Calculated properties

With r2SCAN with HSE06 band edges, we obtain for substitutional K on the Ba site in Sr₃BaO₄ [Cmmm, no. 65] (remark: further charges may be stable) a ZPL energy for electron capture by the 0 charge state of 3.52 eV, a dFC (electron capture, initial charge state 0) of 0.81 eV, a mean phonon energy Eph for capture of an electron by the 0 charge state of 36 meV, a HR factor S, lower limit (e⁻ capture, charge state 0) of 22.8, a classical energy barrier to non-radiative electron capture by the defect in charge state 0 of 2.24 eV and an emission peak energy for radiative electron capture in charge state 0 of 2.70 eV.
With r2SCAN+rVV10 with HSE06 band edges, we obtain for Cu vacancy in Cu2InGaTe2Se2 [C2] (site 2b at 0 0.27 0.5, in the growth that favours it most) a defect formation energy of the 0 charge state for EF at the valence band edge of 0.34 eV and a defect formation energy of the -1 charge state for EF at the valence band edge of 0.37 eV.
Calculations on migration of the Pd interstitial in α-quartz GeO₂ (neutral charge state) with HSE06 (remark: this method missed its lab check) yield a ΔEm ([0 0 1] direction) of 0.37 eV.
With r2SCAN, we obtain for a neutral Ga vacancy in Sn₃GaZr₅ [P6₃/mcm, no. 193] (Ga-rich) a formation enthalpy of 1.7 eV.
With r2SCAN+rVV10 with HSE06 band edges, we obtain for a Te self-interstitial in BeCd₃Te₄ [I4̄2m, no. 121] a ZPL energy for electron capture by the +1 charge state of 1.75 eV, a dFC (electron capture, initial charge state +1) of 0.19 eV, a mean phonon energy Eph for capture of an electron by the +1 charge state of 23 meV, a HR factor S, lower limit (e⁻ capture, charge state +1) of 8.2, a classical energy barrier to non-radiative electron capture by the defect in charge state +1 of 3.15 eV and an emission peak energy for radiative electron capture in charge state +1 of 1.56 eV.
Calculations on substitutional Ce on the Mg site in Ta₂MgO₆ [Pbcn, no. 60] with r2SCAN with HSE06 band edges yield an E(2+/+) - E_VBM of 3.39 eV and an E_CBM - E(2+/+) of 2.37 eV.
With r2SCAN, we obtain for a random alloy of Cu2Mg0.75Mn0.25SiSe4 [Pmn21] a mixing enthalpy of 0.1 meV atom⁻¹, an alloy interaction parameter of 0.006 eV per shared site, a total spin moment per atom of 0.00 μ_B/atom, a volumetric mass density of 4.77 g/cc and a V/V_Vegard − 1 of 0.0 %.
With HSE06, we obtain for a (010) slab of RuYCaSrO₆ [Pc, no. 7] (O-terminated, with O and Sr beneath, from the bulk band edges) a CBM depth below vacuum of 3.6 eV.
Calculations on TeO₂ [Fdd2, no. 43] with r2SCAN with HSE06 band edges yield an n-type doping limit below the CBM of 1.50 eV.
With RPA+ on HSE06's orbitals, we obtain for migration of the Ag interstitial in tetragonal TiSrO₃ (2+ charge state, unpaired electrons: 1) (remark: this method missed its lab check) an energy barrier for migration in three dimensions of 2.13 eV.
With r2SCAN, we obtain for the (010) surface of Sr2MnZrS5 [Cmc21] (ending in half a plane of S over MnS) an outward displacement of the outermost S atoms relative to the slab centre of -0.05 angstrom.
Calculations on Al on Mg's site in MgSnN2 [Pna21] (in equilibrium with the phases into which the crystal would decompose) with r2SCAN with HSE06 band edges yield a defect formation energy of the +1 charge state for EF at the valence band edge of -1.24 eV and a defect formation energy of the 0 charge state for EF at the valence band edge of 1.01 eV.
With HSE06, we obtain for the (001) surface of RhSiTe [P21/c] (ending in Te over Si, from the bulk band edges) an IP of 5.3 eV.
With r2SCAN+rVV10 with HSE06 band edges, we obtain for Ho on Au's site in AuPS4 [P-1] (site 1h at 0.5 0.5 0.5) (remark: 4f levels left out) an E(+/0) - E_VBM of 0.21 eV and an E_CBM - E(+/0) of 1.66 eV.
With r2SCAN with HSE06 band edges, we obtain for Sc on Mg's site in Mg3As2 [Ia-3] (remark: further charges may be stable) a luminescence band width at room temperature for capture of a hole by the defect with charge 0 of 0.24 eV.
With r2SCAN with HSE06 band edges, we obtain for substitutional Dy on the Y site in hexagonal delafossite CuYO₂ (at the chemical potential limit most favorable to the defect) (remark: further charges may be stable) a ΔHf (EF = E_VBM + Eg/2) of 0.09 eV.
Calculations on antisite In on the Al sublattice in Al₂InAs₃ [Cc, no. 9] (at (0.0, 0.25, 0.5) on Wyckoff site 4a, growth optimized to form this defect) with r2SCAN+rVV10 with HSE06 band edges yield a ΔHf (EF = E_VBM + Eg/2) of 0.06 eV.
Calculations on a (001) slab of V₄CaO₉ [P4/n, no. 85] (Ca-terminated, with 4 O and 4 V beneath, from the bulk band edges) with HSE06 yield a CBM depth below vacuum of 1.4 eV.
Calculations on a S vacancy in GaLaOS₂ [Pbcm, no. 57] (4d site at (0.34, 0.51, 0.25)) with DD-RSH-CAM (remark: further charges may be stable) yield an E(2+/0) - E_VBM of 1.89 eV and an E_CBM - E(2+/0) of 1.53 eV.
Calculations on a neutral O vacancy in orthorhombic perovskite VCaO₃ (under oxygen-rich conditions, 8d position at fractional coordinates 0.22, 0.53, 0.7) with r2SCAN+U yield a variation of the total magnetic moment of 0.0 μ_B.
Calculations on a S vacancy in chalcopyrite AlCuS₂ with DD-RSH-CAM yield an E(2+/0) - E_VBM of 1.07 eV, an E_CBM - E(2+/0) of 2.87 eV, an E(0/-) - E_VBM of 2.82 eV, an E_CBM - E(0/-) of 1.12 eV, an E(-/2-) - E_VBM of 3.89 eV and an E_CBM - E(-/2-) of 0.05 eV.
With HSE06, we obtain for substitutional La on the Sr site in double perovskite NbDySr₂O₆ (remark: further charges may be stable; 4f levels left out) an E(+/0) - E_VBM of 4.52 eV and an E_CBM - E(+/0) of 0.35 eV.
With r2SCAN+rVV10, we obtain for the (130) surface of BaLaAgTe2S [Cmcm] (ending in Ag over S) a surface energy per unit area of 0.5 J/m².
With HSE06, we obtain for a (101) slab of PdCoZnO₄ [Imma, no. 74] (Co-terminated, with Zn beneath, from the bulk band edges) a CBM depth below vacuum of 2.0 eV.